formula	system	functional	remark	result
the reaction Ti(CH3CH(CH3)O)2* + H* → Ti(CH3CH(CH3)O)* + CH3CH(CH3)OH* on Si-terminated C54-TiSi2(111)	-	harmonic transition-state theory on r²SCAN+rVV10//rev-vdW-DF2	the same calculation in rev-vdW-DF2 missed its lab check on barriers; the saddle is only one stage's, and another may be higher; DFT didn't follow the whole path	log10 of the forward rate constant in s⁻¹ (200 °C, per site at unit coverages) 0.4; log10 of the forward rate constant in s⁻¹ (300 °C, per site at unit coverages) 2.7; log10 of the forward rate constant in s⁻¹ (400 °C, per site at unit coverages) 4.3; log10 of the backward rate constant in s⁻¹ (300 °C, per site at unit coverages) 11.3
the reaction CH3N(CH3)CH2CH(CH2)O* → CH3N(CH3)CH2CHCH2* + O* on Al-terminated θ-CuAl2(001)	-	harmonic transition-state theory on rev-vdW-DF2	this method missed its lab check on barriers; the surface itself rearranges	log10 of the forward rate constant in s⁻¹ (200 °C) 10.1; log10 of the forward rate constant in s⁻¹ (300 °C) 10.7; log10 of the forward rate constant in s⁻¹ (400 °C) 11.1
N$_2$* dissociation into 2 N* on the Al/Sc-terminated Al$_3$Sc(111) surface	-	harmonic transition-state theory on optB88-vdW//rev-vdW-DF2	the same calculation in rev-vdW-DF2 missed its lab check on barriers	log10 of the forward rate constant in s⁻¹ (200 °C) 10.9; log10 of the forward rate constant in s⁻¹ (300 °C) 11.3; log10 of the forward rate constant in s⁻¹ (400 °C) 11.7; log10 of the backward rate constant in s⁻¹ (300 °C, per site at unit coverages) -3.0; log10 of the reaction probability per collision from the gas (300 °C) 0.0
reaction TiCpCl2* → TiCl2* + (Cp)* on Al-terminated γ-TiAl(110)	-	harmonic transition-state theory on r²SCAN+rVV10//rev-vdW-DF2	the same calculation in rev-vdW-DF2 missed its lab check on barriers; the energy of spin polarization is rev-vdW-DF2's; the slab's lower magnetic state isn't used	log10 of the forward rate constant in s⁻¹ (200 °C) -2.1; log10 of the forward rate constant in s⁻¹ (300 °C) 0.6; log10 of the forward rate constant in s⁻¹ (400 °C) 2.6; log10 of the backward rate constant in s⁻¹ (300 °C, per site at unit coverages) 7.4
surface dissociation step N$_2$(ad) → 2 N(ad) on ruthenium(10$\bar{1}$1)	-	harmonic transition-state theory on RPBE//rev-vdW-DF2	-	log10 of the forward rate constant in s⁻¹ (200 °C) 4.2; log10 of the forward rate constant in s⁻¹ (300 °C) 5.8; log10 of the forward rate constant in s⁻¹ (400 °C) 6.9; log10 of the backward rate constant in s⁻¹ (300 °C, per site at unit coverages) -6.3; log10 of the reaction probability per collision from the gas (300 °C) -10.3
cyclo[C(CH$_2$CH$_3$)CH$_2$CH$_2$CH$_2$CH$_2$]* → cyclo[C(CH$_2$CH$_3$)CH$_2$CH$_2$CH$_2$CH]* + H* on Rh(211)	-	harmonic transition-state theory on r²SCAN+rVV10//rev-vdW-DF2	the same calculation in rev-vdW-DF2 missed its lab check on barriers; the slab's lower magnetic state isn't used	log10 of the forward rate constant in s⁻¹ (200 °C) 13.0; log10 of the forward rate constant in s⁻¹ (300 °C) 13.0; log10 of the forward rate constant in s⁻¹ (400 °C) 13.0; log10 of the backward rate constant in s⁻¹ (300 °C, per site at unit coverages) 5.8
reaction Mo(PhEt)* + O* → Mo* + cyclo[C(CH2CH3)(O)CHCHCHCHCH]* on Mo(321)	PhEt: ethylbenzene	harmonic transition-state theory on optB88-vdW//rev-vdW-DF2	the same calculation in rev-vdW-DF2 missed its lab check on barriers; the saddle is only one stage's, and another may be higher; the barrier may be too low, as DFT didn't follow the whole path; DFT didn't follow the whole path	log10 of the forward rate constant in s⁻¹ (200 °C, per site at unit coverages) -13.1; log10 of the forward rate constant in s⁻¹ (300 °C, per site at unit coverages) -8.6; log10 of the forward rate constant in s⁻¹ (400 °C, per site at unit coverages) -5.4; log10 of the backward rate constant in s⁻¹ (300 °C, per site at unit coverages) 6.1
the reaction CHNHC* → CNHC* + H* on Ni(111)	-	harmonic transition-state theory on rev-vdW-DF2	this method missed its lab check on barriers	log10 of the forward rate constant in s⁻¹ (200 °C) 4.5; log10 of the forward rate constant in s⁻¹ (300 °C) 6.0; log10 of the forward rate constant in s⁻¹ (400 °C) 7.1; log10 of the backward rate constant in s⁻¹ (300 °C, per site at unit coverages) 6.9
conversion of surface-bound cyclo[CCCH$_2$CH$_2$CCH(O)CH$_2$CH$_2$] to cyclo[CCCH$_2$CH$_2$CH(O)CCHCH$_2$] by O adatoms, with OH* as co-product, on Ir(211)	-	harmonic transition-state theory on RPBE//rev-vdW-DF2	-	log10 of the forward rate constant in s⁻¹ (200 °C, per site at unit coverages) -4.4; log10 of the forward rate constant in s⁻¹ (300 °C, per site at unit coverages) -1.3; log10 of the forward rate constant in s⁻¹ (400 °C, per site at unit coverages) 0.8; log10 of the backward rate constant in s⁻¹ (300 °C, per site at unit coverages) -4.0
reaction Al(EtCp)I* → AlI* + (EtCp)* on Al/Co-terminated CoAl(110)	-	harmonic transition-state theory on rev-vdW-DF2	this method missed its lab check on barriers	log10 of the forward rate constant in s⁻¹ (200 °C) 7.5; log10 of the forward rate constant in s⁻¹ (300 °C) 8.4; log10 of the forward rate constant in s⁻¹ (400 °C) 9.1; log10 of the backward rate constant in s⁻¹ (300 °C, per site at unit coverages) 8.4
cleavage of hydrogen from surface-bound HCN, with CN and H both staying adsorbed, on Al$_3$Ta(110) terminated by aluminum	-	harmonic transition-state theory on optB88-vdW//rev-vdW-DF2	the same calculation in rev-vdW-DF2 missed its lab check on barriers	log10 of the forward rate constant in s⁻¹ (200 °C) 2.6; log10 of the forward rate constant in s⁻¹ (300 °C) 4.5; log10 of the forward rate constant in s⁻¹ (400 °C) 5.9; log10 of the backward rate constant in s⁻¹ (300 °C, per site at unit coverages) 7.2; log10 of the reaction probability per collision from the gas (300 °C) -1.4
reaction cyclo[C(CCH3)CCHCHCH]* → cyclo[CCCHCHCH]* + CH3C* on Si-terminated CoSi2(111)	-	harmonic transition-state theory on RPBE//rev-vdW-DF2	-	log10 of the forward rate constant in s⁻¹ (200 °C) 0.8; log10 of the forward rate constant in s⁻¹ (300 °C) 3.0; log10 of the forward rate constant in s⁻¹ (400 °C) 4.6; log10 of the backward rate constant in s⁻¹ (300 °C, per site at unit coverages) 8.4
reaction Rh(CH$_2$CHCH$_2$)(CO)$_2$* + H* → Rh(CO)$_2$* + CH$_3$CHCH$_2$* on the Al/Rh-terminated RhAl(110) surface	-	harmonic transition-state theory on RPBE//rev-vdW-DF2	the saddle is only one stage's, and another may be higher; DFT didn't follow the whole path	log10 of the forward rate constant in s⁻¹ (200 °C, per site at unit coverages) 2.5; log10 of the forward rate constant in s⁻¹ (300 °C, per site at unit coverages) 4.3; log10 of the forward rate constant in s⁻¹ (400 °C, per site at unit coverages) 5.6; log10 of the backward rate constant in s⁻¹ (300 °C, per site at unit coverages) 2.6
reaction Al(C2H5)3Cl* + Ti(N(CH3)2)2Cl* → Ti(N(CH3)2)2(C2H5)Cl* + Al(C2H5)2Cl* on Al-terminated Al3Ti(110)	-	harmonic transition-state theory on rev-vdW-DF2	this method missed its lab check on barriers; only an estimate, as no saddle converged	log10 of the forward rate constant in s⁻¹ (200 °C, per site at unit coverages) -1.1; log10 of the forward rate constant in s⁻¹ (300 °C, per site at unit coverages) 1.0; log10 of the forward rate constant in s⁻¹ (400 °C, per site at unit coverages) 2.4; log10 of the backward rate constant in s⁻¹ (300 °C, per site at unit coverages) 2.4
bond-breaking step that turns adsorbed AlClF into adsorbed AlF plus chlorine adatom on Al/Ir-terminated IrAl(110)	-	harmonic transition-state theory on rev-vdW-DF2	this method missed its lab check on barriers	log10 of the forward rate constant in s⁻¹ (200 °C) 8.4; log10 of the forward rate constant in s⁻¹ (300 °C) 9.2; log10 of the forward rate constant in s⁻¹ (400 °C) 9.8; log10 of the backward rate constant in s⁻¹ (300 °C, per site at unit coverages) 11.0
Cl-transfer step from adsorbed Al(CH$_3$)$_3$Cl to the W(110) surface, Al(CH$_3$)$_3$Cl* → Al(CH$_3$)$_3$* + Cl*	-	harmonic transition-state theory on r²SCAN+rVV10//rev-vdW-DF2	the same calculation in rev-vdW-DF2 missed its lab check on barriers; a bond is so stretched that an adsorbate may be little more than its pieces; the barrier may be far too high, as the path may not begin at the reactant's lowest pose; further bonds break past the saddle	log10 of the forward rate constant in s⁻¹ (200 °C) -3.4; log10 of the forward rate constant in s⁻¹ (300 °C) -0.3; log10 of the forward rate constant in s⁻¹ (400 °C) 1.8
the reaction Co(CO)2* → Co(CO)* + CO* on Co(0001)	-	harmonic transition-state theory on RPBE//rev-vdW-DF2	-	log10 of the forward rate constant in s⁻¹ (200 °C) 10.4; log10 of the forward rate constant in s⁻¹ (300 °C) 10.9; log10 of the forward rate constant in s⁻¹ (400 °C) 11.3; log10 of the backward rate constant in s⁻¹ (300 °C, per site at unit coverages) 11.7
CH$_3$O* -> CH$_3$* + O* on δ-Ni$_2$Si(100) with Ni termination, in the b < a < c setting	-	harmonic transition-state theory on optB88-vdW//rev-vdW-DF2	the same calculation in rev-vdW-DF2 missed its lab check on barriers	log10 of the forward rate constant in s⁻¹ (200 °C) -1.3; log10 of the forward rate constant in s⁻¹ (300 °C) 1.2; log10 of the forward rate constant in s⁻¹ (400 °C) 3.0; log10 of the backward rate constant in s⁻¹ (300 °C, per site at unit coverages) -1.5
the reaction AlH2F* → AlHF* + H* on Al/Ni-terminated NiAl(110)	-	harmonic transition-state theory on r²SCAN+rVV10//rev-vdW-DF2	the same calculation in rev-vdW-DF2 missed its lab check on barriers	log10 of the forward rate constant in s⁻¹ (200 °C) 12.7; log10 of the forward rate constant in s⁻¹ (300 °C) 12.8; log10 of the forward rate constant in s⁻¹ (400 °C) 12.9; log10 of the backward rate constant in s⁻¹ (300 °C, per site at unit coverages) 10.0; log10 of the reaction probability per collision from the gas (300 °C) 0.0
Mo(OH)Cl$_4$_ads → MoOCl$_4$_ads + H_ads on silicon-terminated tetragonal MoSi$_2$(112)	-	harmonic transition-state theory on r²SCAN+rVV10//rev-vdW-DF2	the same calculation in rev-vdW-DF2 missed its lab check on barriers	log10 of the forward rate constant in s⁻¹ (200 °C) -0.7; log10 of the forward rate constant in s⁻¹ (300 °C) 1.7; log10 of the forward rate constant in s⁻¹ (400 °C) 3.4
H-transfer step from adsorbed C$_2$H$_4$ to the Pt(111) surface, C$_2$H$_4$* → CH$_2$CH* + H*	-	harmonic transition-state theory on optB88-vdW//rev-vdW-DF2	the same calculation in rev-vdW-DF2 missed its lab check on barriers	log10 of the forward rate constant in s⁻¹ (200 °C) 5.1; log10 of the forward rate constant in s⁻¹ (300 °C) 6.4; log10 of the forward rate constant in s⁻¹ (400 °C) 7.4; log10 of the backward rate constant in s⁻¹ (300 °C, per site at unit coverages) 6.9; log10 of the reaction probability per collision from the gas (300 °C) 0.0
surface reaction CpH(ads) → Cp(ads) + H(ads) on NiSi(111) with Ni/Si termination	-	harmonic transition-state theory on r²SCAN+rVV10//rev-vdW-DF2	the same calculation in rev-vdW-DF2 missed its lab check on barriers	log10 of the forward rate constant in s⁻¹ (200 °C) 4.9; log10 of the forward rate constant in s⁻¹ (300 °C) 6.4; log10 of the forward rate constant in s⁻¹ (400 °C) 7.5; log10 of the backward rate constant in s⁻¹ (300 °C, per site at unit coverages) 1.2; log10 of the reaction probability per collision from the gas (300 °C) 0.0
the reaction SiClI2* → SiClI* + I* on Si-terminated TaSi2(10-12)	-	harmonic transition-state theory on optB88-vdW//rev-vdW-DF2	the same calculation in rev-vdW-DF2 missed its lab check on barriers	log10 of the forward rate constant in s⁻¹ (200 °C) 11.7; log10 of the forward rate constant in s⁻¹ (300 °C) 11.9; log10 of the forward rate constant in s⁻¹ (400 °C) 12.0
CH$_2$NH$_2$(ads) → CHNH$_2$(ads) + H(ads) on TiSi(210) (Si termination, b < c < a setting)	-	harmonic transition-state theory on rev-vdW-DF2	this method missed its lab check on barriers	log10 of the forward rate constant in s⁻¹ (200 °C) 6.2; log10 of the forward rate constant in s⁻¹ (300 °C) 7.5; log10 of the forward rate constant in s⁻¹ (400 °C) 8.3; log10 of the backward rate constant in s⁻¹ (300 °C, per site at unit coverages) 5.1
reaction SiHI(a) → SiI(a) + H(a) on IrSi(011), Si termination, b < a < c axis convention	-	harmonic transition-state theory on RPBE//rev-vdW-DF2	the saddle has no imaginary mode on a rigid slab	log10 of the forward rate constant in s⁻¹ (200 °C) 8.9; log10 of the forward rate constant in s⁻¹ (300 °C) 9.6; log10 of the forward rate constant in s⁻¹ (400 °C) 10.1